{"formula": "Rb2NaPuCl6", "sg": "P21/c", "xc": "r²SCAN+rVV10", "electron density of states mass [m_e]": 21, "effective density of conduction states at 300 K [per cm³]": 2.4e+21, "distance to the next conduction band of its spin [eV]": 0.00, "distance to the conduction bottom of the other spin [eV]": 1.64, "hole density of states mass [m_e]": 25, "effective density of valence states at 300 K [per cm³]": 3.1e+21}